Computed values

When a Pt atom occupying a Ga lattice site in GaN (charge -1, spin 1, about C3v symmetry, nucleus: Ga with 4 N at 1.90 to 1.96 Å, 3.42 Å from the atom with the most spin, mean of 3 alike) is calculated with r2SCAN on HSE06 geometries, the ⁶⁹Ga quadrupole coupling constant is -12.2 MHz and the N↑ − N↓ in the atom's Voronoi cell is 0.002 electrons.
When a Tc atom occupying a Ga lattice site in beta-Ga2O3 (charge +1, spin 3/2, on the Ga site with 6 O at a mean 2.00 Å, about Cs symmetry, nucleus: Ga with 4 O at 1.82 to 1.89 Å, 3.45 Å from the atom with the most spin, mean of 2 alike) is calculated with PBEsol on HSE06 geometries, the ⁶⁹Ga quadrupole coupling constant is 20.0 MHz and the N↑ − N↓ in the atom's Voronoi cell is 0.004 electrons.